Calculated properties

Ca23Ge4TeO32 in Amm2 by r2SCAN -> shear modulus 68 GPa, Young's modulus 169 GPa